DFT results

Formula	Symmetry	Functional	Remark	Highest phonon wavenumber at q = 0 (without LO–TO splitting) [cm^-1]
PdSi2	#140	DFT (LDA)	without LO-TO splitting	390
Mg3CdZn4Te8	P3m1	DFT (r2SCAN)	without LO-TO splitting	292